Computed values

| Compound | Case | Theory | Remark | Normal distance to the central plane of the 2D layer [angstrom] |
|---|---|---|---|---|
| one Sb atom on free-standing monolayer h-BN with a six-atom hole (one ring) whose 6 rim atoms each carry one H | where it lands | r2SCAN+rVV10 | this method missed its lab check | 2.86 |
| Ru (single atom) / free-standing 1L h-BN with tetravacancy (1 N + 3 adjacent atoms missing) | at the relaxed adatom position | r2SCAN+rVV10 | this method missed its lab check | 0.00 |